{"formula": "a-Al₂O₃ with a surface OH coverage of 7.2 per nm²", "case": "reaction MoCl5 → MoCl4* + Cl* at a full inhibitor layer of butylphosphonic acid (bound by BuPO3H2 + OH* → PC4H10O3* + H2O; 5.4 per nm²), 10 Pa gas pressure, 1.11 nm² cell", "xc": "transition-state theory on rev-vdW-DF2//r2SCAN+rVV10", "remark": "not checked against measurements; from a constrained structure, not a true saddle; one patch of a glass that a learned potential made; the final products' energy is unknown; the reference layer relaxed to a lower form; the slab has a lower form; with estimated vibrations", "log10 of the net turnover frequency in s⁻¹ at 250 °C, neglecting competing reactions": -92.5, "log10 of the net turnover frequency in s⁻¹ at 400 °C, neglecting competing reactions": -72.4, "log10 of the net turnover frequency in s⁻¹ at 550 °C, neglecting competing reactions": -59.7}
{"formula": "clean Cu(111)", "case": "reaction Hf(NMe2)4 → C8H23HfN4* + H* (by C-H scission; Hf(NMe2)4 = tetrakis(dimethylamido)hafnium) at a full inhibitor layer of thiophene (bound by thiophene → C4H3S* + ½ H2; 4.7 per nm²), 10 Pa gas pressure, 1.48 nm² cell", "xc": "transition-state theory on r2SCAN+rVV10", "remark": "not checked against measurements; a product has no bond to the surface, and might desorb; an unconfirmed saddle; assumes that the H is carried off; the inhibitors move aside, over an unknown barrier; with estimated vibrations", "log10 of the net turnover frequency in s⁻¹ at 150 °C, neglecting competing reactions": -21.3, "log10 of the net turnover frequency in s⁻¹ at 250 °C, neglecting competing reactions": -18.3, "log10 of the net turnover frequency in s⁻¹ at 350 °C, neglecting competing reactions": -16.2}